Simulation summary

DFT (PBE) gives MgCdCu2O4 in #6 a ρ of 5.253 g/cm3, a mean distance to the closest neighbouring atom of 2.002 Å, a unit-cell edge length a of 5.372 Å, a b of 3.362 Å, a c-axis length of 5.760 Å and a β angle of the conventional unit cell of 95.08 °. DFT (PBE) predicts that In2CTe in #160 (+1% (0001) biaxial strain) has a computed electronic band gap of 0.00 eV. DFT (PBE) predicts that octalithium plumbate in #148 has a computed minimum direct energy gap of 2.458 eV. WC predicts that zinc-blende ZnS in #216 (-1% (111) biaxial strain) has a computed minimum direct energy gap of 2.264 eV. Experiment gives unstrained ZnS (cubic, F-43m) a band gap of 3.8 eV (single crystal). PET-OMAD-S (machine-learned potential) gives PtAu in P-6m2 (+2.25% biaxial strain in the (0001) plane) (remark: without LO-TO splitting) a highest optical phonon frequency at Γ of 179 cm⁻¹. MS2 predicts that SnGe4STe4 in R3m (+1.5% uniaxial strain along [11-20]) (remark: doubtful) has a harmonic average of the effective mass of holes over crystal directions of 0.125 mₑ. PET-MAD-S 1.6+D3(BJ) (machine-learned potential) predicts that InSbSeTe2 in #160 (-1.5% (0001) biaxial strain) has a ΔE vs. the undeformed cell of 3.544 meV atom⁻¹ and an average in-plane stress (tensile positive) of -1.217 GPa. DFT (PBEsol) predicts that MgCd2HgTe4 in Cm (-1.2% uniaxial strain along [001]) has a maximum first-shell bond length around tellurium of 2.818 Å and a mean transverse strain ε_trans of 0.405 %.